Computed values

bcc Ta ((111)-oriented single crystal, current direction [10$\bar{1}$], completely diffuse boundary scattering at the surfaces) was studied in r2SCAN + a Boltzmann size-effect model, where its film resistivity ρ at t = 5 nm, T = 295 K equals 17.9 μΩ cm, its film resistivity ρ at t = 10 nm, T = 295 K equals 15.8 μΩ cm and its film resistivity ρ at t = 20 nm, T = 295 K equals 14.8 μΩ cm.

211 MAX phase Nb$_{2}$AlC (monocrystalline with (11$\bar{2}$0) top facet, current flow in the plane of that facet and normal to [1$\bar{1}$00], zero surface specularity) was studied in r2SCAN + a Boltzmann size-effect model (remark: not checked against measurements; its bulk resistivity comes from a calculation that missed its lab check), where its film resistivity ρ at t = 5 nm, T = 295 K equals 107 μΩ cm, its film resistivity ρ at t = 10 nm, T = 295 K equals 83.7 μΩ cm and its film resistivity ρ at t = 20 nm, T = 295 K equals 71.1 μΩ cm.

B31 NiSi (orientation-averaged, single crystal, diffuse surface scattering (p = 0)) was studied in PBEsol + a Boltzmann size-effect model (remark: not checked against measurements; its bulk resistivity comes from a calculation that missed its lab check), where its film resistivity ρ at t = 5 nm, T = 295 K equals 20.6 μΩ cm, its film resistivity ρ at t = 10 nm, T = 295 K equals 14.9 μΩ cm, its film resistivity ρ at t = 20 nm, T = 295 K equals 11.7 μΩ cm and its film resistivity ρ at t = 50 nm, T = 295 K equals 9.79 μΩ cm.

Within r2SCAN + a Boltzmann size-effect model, ZrGa2-type Al$_{2}$Ti ((010)-oriented top face, current lying in the (010) plane and normal to [100], single-crystalline, specularity p = 0, a axis shorter than b) (remark: not checked against measurements; its bulk resistivity comes from a calculation that missed its lab check) is found to have a film resistivity ρ at t = 5 nm, T = 295 K of 44.2 μΩ cm, a film resistivity ρ at t = 10 nm, T = 295 K of 33.7 μΩ cm and a film resistivity ρ at t = 20 nm, T = 295 K of 27.7 μΩ cm.

Within r2SCAN + a Boltzmann size-effect model, delta-Ni$_{3}$Sb ((101)-oriented top face, current direction [010], single-crystalline, specularity p = 0, a axis shorter than b) (remark: not checked against measurements; its bulk resistivity comes from a calculation that missed its lab check) is found to have a film resistivity ρ at t = 5 nm, T = 295 K of 29.4 μΩ cm, a film resistivity ρ at t = 10 nm, T = 295 K of 22.2 μΩ cm and a film resistivity ρ at t = 20 nm, T = 295 K of 18.5 μΩ cm.

Within r2SCAN + a Boltzmann size-effect model, anti-post-perovskite V$_{3}$PN ((110)-oriented single crystal, current direction [1$\bar{1}$0], completely diffuse boundary scattering at the surfaces) (remark: not checked against measurements; its bulk resistivity comes from a calculation that missed its lab check; the mean free path is too short for Boltzmann transport to be reliable) is found to have a film resistivity ρ at t = 5 nm, T = 295 K of 111 μΩ cm, a film resistivity ρ at t = 10 nm, T = 295 K of 100 μΩ cm and a film resistivity ρ at t = 20 nm, T = 295 K of 95.0 μΩ cm.

Within r2SCAN + a Boltzmann size-effect model, Mg$_{2}$Ni$_{3}$Si Laves phase ((0001)-oriented single crystal, current direction [11$\bar{2}$0], completely diffuse boundary scattering at the surfaces) (remark: not checked against measurements; its bulk resistivity comes from a calculation that missed its lab check) is found to have a film resistivity ρ at t = 5 nm, T = 295 K of 68.3 μΩ cm, a film resistivity ρ at t = 10 nm, T = 295 K of 47.9 μΩ cm and a film resistivity ρ at t = 20 nm, T = 295 K of 35.8 μΩ cm.

Within r2SCAN + a Boltzmann size-effect model, intermetallic Ti$_{2}$Rh (space group I4/mmm) (orientation-averaged, single crystal, diffuse surface scattering (p = 0)) (remark: not checked against measurements; its bulk resistivity comes from a calculation that missed its lab check) is found to have a film resistivity ρ at t = 5 nm, T = 295 K of 25.3 μΩ cm, a film resistivity ρ at t = 10 nm, T = 295 K of 18.2 μΩ cm, a film resistivity ρ at t = 20 nm, T = 295 K of 14.3 μΩ cm and a film resistivity ρ at t = 50 nm, T = 295 K of 11.9 μΩ cm.

Within PBEsol + a Boltzmann size-effect model, copper sulfide (CuS$_{2}$) (space group Pnnm) (orientation-averaged, single crystal, diffuse surface scattering (p = 0)) (remark: not checked against measurements; its bulk resistivity comes from a calculation that missed its lab check) is found to have a film resistivity ρ at t = 5 nm, T = 295 K of 32.3 μΩ cm, a film resistivity ρ at t = 10 nm, T = 295 K of 26.0 μΩ cm, a film resistivity ρ at t = 20 nm, T = 295 K of 22.8 μΩ cm and a film resistivity ρ at t = 50 nm, T = 295 K of 21.0 μΩ cm.

Within r2SCAN + a Boltzmann size-effect model, intermetallic Au$_{2}$Be (space group I4/mmm) (monocrystalline with (111) top facet, current flow in the plane of that facet and normal to [1$\bar{1}$0], zero surface specularity) (remark: not checked against measurements; its bulk resistivity comes from a calculation that missed its lab check) is found to have a film resistivity ρ at t = 5 nm, T = 295 K of 15.4 μΩ cm, a film resistivity ρ at t = 10 nm, T = 295 K of 11.9 μΩ cm and a film resistivity ρ at t = 20 nm, T = 295 K of 10.0 μΩ cm.

δ-Pd$_{2}$Al$_{3}$ (orientation-averaged, single crystal, diffuse surface scattering (p = 0)) was studied in r2SCAN + a Boltzmann size-effect model (remark: not checked against measurements; its bulk resistivity comes from a calculation that missed its lab check), where its film resistivity ρ at t = 5 nm, T = 295 K equals 19.8 μΩ cm, its film resistivity ρ at t = 10 nm, T = 295 K equals 13.6 μΩ cm, its film resistivity ρ at t = 20 nm, T = 295 K equals 10.1 μΩ cm and its film resistivity ρ at t = 50 nm, T = 295 K equals 7.76 μΩ cm.

Within r2SCAN + a Boltzmann size-effect model, intermetallic PdBi (space group P6$_{3}$/mmc) ((10$\bar{1}$0)-oriented single crystal, current direction [$\bar{1}$2$\bar{1}$0], completely diffuse boundary scattering at the surfaces) (remark: not checked against measurements; its bulk resistivity comes from a calculation that missed its lab check) is found to have a film resistivity ρ at t = 5 nm, T = 295 K of 17.8 μΩ cm, a film resistivity ρ at t = 10 nm, T = 295 K of 14.5 μΩ cm and a film resistivity ρ at t = 20 nm, T = 295 K of 12.6 μΩ cm.

B2 ScCu (space group Pm$\bar{3}$m) (monocrystalline with (001) top facet, current flow in the plane of that facet and normal to [100], zero surface specularity) was studied in r2SCAN + a Boltzmann size-effect model (remark: not checked against measurements; its bulk resistivity comes from a calculation that missed its lab check), where its film resistivity ρ at t = 5 nm, T = 295 K equals 27.7 μΩ cm, its film resistivity ρ at t = 10 nm, T = 295 K equals 25.2 μΩ cm and its film resistivity ρ at t = 20 nm, T = 295 K equals 23.8 μΩ cm.

lutetium nickel boride (LuNi$_{4}$B) (space group P6/mmm) (monocrystalline with (11$\bar{2}$0) top facet, current flow in the plane of that facet and normal to [0001], zero surface specularity) was studied in r2SCAN + a Boltzmann size-effect model (remark: not checked against measurements; its bulk resistivity comes from a calculation that missed its lab check), where its film resistivity ρ at t = 5 nm, T = 295 K equals 51.3 μΩ cm, its film resistivity ρ at t = 10 nm, T = 295 K equals 39.3 μΩ cm and its film resistivity ρ at t = 20 nm, T = 295 K equals 32.6 μΩ cm.

Within r2SCAN + a Boltzmann size-effect model, AlB2-type ScB2 (space group P6/mmm) ((10-11) top surface, current along [-12-10], single crystal with fully diffuse surfaces) (remark: not checked against measurements; its bulk resistivity comes from a calculation that missed its lab check) is found to have a film resistivity ρ at t = 5 nm, T = 295 K of 17.5 μΩ cm, a film resistivity ρ at t = 10 nm, T = 295 K of 13.0 μΩ cm and a film resistivity ρ at t = 20 nm, T = 295 K of 10.5 μΩ cm.

Within RPBE + a Boltzmann size-effect model, Li2AgIn (space group F-43m) (averaged over orientations, single crystal with fully diffuse surfaces) (remark: not checked against measurements; its bulk resistivity comes from a calculation that missed its lab check) is found to have a film resistivity ρ at t = 5 nm, T = 295 K of 19.3 μΩ cm, a film resistivity ρ at t = 10 nm, T = 295 K of 14.6 μΩ cm, a film resistivity ρ at t = 20 nm, T = 295 K of 12.1 μΩ cm and a film resistivity ρ at t = 50 nm, T = 295 K of 10.6 μΩ cm.

B2 PdCu (space group Pm$\bar{3}$m) (monocrystalline with (111) top facet, current flow in the plane of that facet and normal to [10$\bar{1}$], zero surface specularity) was studied in r2SCAN + a Boltzmann size-effect model (remark: not checked against measurements; its bulk resistivity comes from a calculation that missed its lab check), where its film resistivity ρ at t = 5 nm, T = 295 K equals 13.6 μΩ cm, its film resistivity ρ at t = 10 nm, T = 295 K equals 8.87 μΩ cm and its film resistivity ρ at t = 20 nm, T = 295 K equals 6.29 μΩ cm.

Within r2SCAN + a Boltzmann size-effect model, Ni3Sn (space group Pmmn) ((100) top surface, current in that plane and perpendicular to [001], single crystal with fully diffuse surfaces, with the a axis shorter than b) (remark: not checked against measurements; its bulk resistivity comes from a calculation that missed its lab check) is found to have a film resistivity ρ at t = 5 nm, T = 295 K of 18.0 μΩ cm, a film resistivity ρ at t = 10 nm, T = 295 K of 14.4 μΩ cm and a film resistivity ρ at t = 20 nm, T = 295 K of 12.1 μΩ cm.

intermetallic YAu$_{2}$ (space group I4/mmm) ((101)-oriented single crystal, current direction [010], completely diffuse boundary scattering at the surfaces) was studied in r2SCAN + a Boltzmann size-effect model (remark: not checked against measurements; its bulk resistivity comes from a calculation that missed its lab check), where its film resistivity ρ at t = 5 nm, T = 295 K equals 26.6 μΩ cm, its film resistivity ρ at t = 10 nm, T = 295 K equals 19.5 μΩ cm and its film resistivity ρ at t = 20 nm, T = 295 K equals 15.7 μΩ cm.

Within r2SCAN + a Boltzmann size-effect model, AuCu3-type LaSn$_{3}$ (monocrystalline with (111) top facet, current flow in the plane of that facet and normal to [10$\bar{1}$], zero surface specularity) (remark: not checked against measurements; its bulk resistivity comes from a calculation that missed its lab check; the lattice has imaginary phonons at 295 K in one or more functionals) is found to have a film resistivity ρ at t = 5 nm, T = 295 K of 35.2 μΩ cm, a film resistivity ρ at t = 10 nm, T = 295 K of 30.9 μΩ cm and a film resistivity ρ at t = 20 nm, T = 295 K of 28.8 μΩ cm.

Within PBEsol + a Boltzmann size-effect model, C49 HfSi2 (space group Cmcm) (averaged over orientations, single crystal with fully diffuse surfaces) (remark: not checked against measurements; its bulk resistivity comes from a calculation that missed its lab check) is found to have a film resistivity ρ at t = 5 nm, T = 295 K of 45.0 μΩ cm, a film resistivity ρ at t = 10 nm, T = 295 K of 32.8 μΩ cm, a film resistivity ρ at t = 20 nm, T = 295 K of 26.1 μΩ cm and a film resistivity ρ at t = 50 nm, T = 295 K of 21.9 μΩ cm.

Al6Re (space group Cmcm) ((111) top surface, current along [1-10], single crystal with fully diffuse surfaces) was studied in r2SCAN + a Boltzmann size-effect model (remark: not checked against measurements; its bulk resistivity comes from a calculation that missed its lab check), where its film resistivity ρ at t = 5 nm, T = 295 K equals 105 μΩ cm, its film resistivity ρ at t = 10 nm, T = 295 K equals 85.3 μΩ cm and its film resistivity ρ at t = 20 nm, T = 295 K equals 75.0 μΩ cm.

intermetallic CuAuSn (space group I4/mmm) ((100)-oriented single crystal, current direction [010], completely diffuse boundary scattering at the surfaces) was studied in r2SCAN + a Boltzmann size-effect model (remark: not checked against measurements; its bulk resistivity comes from a calculation that missed its lab check), where its film resistivity ρ at t = 5 nm, T = 295 K equals 21.6 μΩ cm, its film resistivity ρ at t = 10 nm, T = 295 K equals 15.4 μΩ cm and its film resistivity ρ at t = 20 nm, T = 295 K equals 12.1 μΩ cm.

Within PBEsol + a Boltzmann size-effect model, rock-salt TaC (orientation-averaged, single crystal, diffuse surface scattering (p = 0)) (remark: not checked against measurements; its bulk resistivity comes from a calculation that missed its lab check; the phonons aren't converged) is found to have a film resistivity ρ at t = 5 nm, T = 295 K of 22.3 μΩ cm, a film resistivity ρ at t = 10 nm, T = 295 K of 18.6 μΩ cm, a film resistivity ρ at t = 20 nm, T = 295 K of 16.8 μΩ cm and a film resistivity ρ at t = 50 nm, T = 295 K of 15.9 μΩ cm.